1. AuLiSe [Fddd, No. 70]: r2SCAN meta-GGA EFG tensor eigenvalue Vzz for Au -44.1 ×10²¹ V/m², asymmetry parameter of the electric field gradient at Au 0.20
2. Fe3Rh4Ir [Pmma]: r2SCAN meta-GGA EFG tensor eigenvalue Vzz for Ir -4.45 ×10²¹ V/m², asymmetry parameter of the electric field gradient at Ir 0.64, magnitude of CQ(Ir) 87.8 MHz, highest Ir NQR frequency 46.9 MHz
3. BiAuCa2 [P4/mmm, No. 123]: r²SCAN+rVV10 EFG tensor eigenvalue Vzz for Au -12.3 ×10²¹ V/m², asymmetry parameter of the electric field gradient at Au 0.00
4. Sn2IrLa [Cmcm, No. 63]: r2SCAN meta-GGA EFG tensor eigenvalue Vzz for Ir -9.61 ×10²¹ V/m², asymmetry parameter of the electric field gradient at Ir 0.68
5. CaPbHgO4 [P2/m]: r2SCAN meta-GGA EFG tensor eigenvalue Vzz for Hg 12.2 ×10²¹ V/m², asymmetry parameter of the electric field gradient at Hg 0.94
6. NiIrZn [C2/m]: r2SCAN meta-GGA EFG tensor eigenvalue Vzz for Ir -3.45 ×10²¹ V/m², asymmetry parameter of the electric field gradient at Ir 0.84, magnitude of CQ(Ir) 68.0 MHz, highest Ir NQR frequency 37.8 MHz
7. Pu2Pt2In [P4/mbm]: r2SCAN meta-GGA EFG tensor eigenvalue Vzz for Pt 26.9 ×10²¹ V/m², asymmetry parameter of the electric field gradient at Pt 0.40
8. ScPtGaAl [Cmc21]: r2SCAN meta-GGA EFG tensor eigenvalue Vzz for Pt 12.9 ×10²¹ V/m², asymmetry parameter of the electric field gradient at Pt 0.21
9. Pt2Sc3Si3 [Cmcm, No. 63]: r2SCAN meta-GGA EFG tensor eigenvalue Vzz for Pt 19.3 ×10²¹ V/m², asymmetry parameter of the electric field gradient at Pt 0.10
10. Zn3Au6Sr2 [R-3c, No. 167]: r2SCAN meta-GGA EFG tensor eigenvalue Vzz for Au 19.3 ×10²¹ V/m², asymmetry parameter of the electric field gradient at Au 0.72
11. VAuK2Se4 [Fddd, No. 70]: r²SCAN+rVV10 EFG tensor eigenvalue Vzz for Au -12.0 ×10²¹ V/m², asymmetry parameter of the electric field gradient at Au 0.14
12. Pt2Rh6NiLa3 [R-3m, No. 166]: r2SCAN meta-GGA EFG tensor eigenvalue Vzz for Pt -14.0 ×10²¹ V/m², asymmetry parameter of the electric field gradient at Pt 0.00